## CoAl7 (P-6m2), Ni substituting for Co, 1 in 4
r2SCAN meta-GGA results
density of states within about 0.4 eV of the Fermi level: 0.390 states/eV per atom
spin polarisation near the Fermi level: -4.10 %
net spin moment of the cell: 2.181 μB
largest spin moment on one atom: 0.816 μB

## orthorhombic ordered PtGe0.25Si0.75 (No. 31)
LAK results
density of states within about 0.4 eV of the Fermi level: 0.235 states/eV per atom

## HfTe2 (P-3m1), neutral Hf interstitial, under +1.2% of biaxial strain in the (0001) plane, 27-atom cell
DFT-LDA results
density of states within about 0.4 eV of the Fermi level: 0.371 states/eV per atom

## rhombohedral C2SiW (No. 160), boron at the silicon position (BSi), 1 out of 7
r2SCAN+SOC results
density of states within about 0.4 eV of the Fermi level: 0.309 states/eV per atom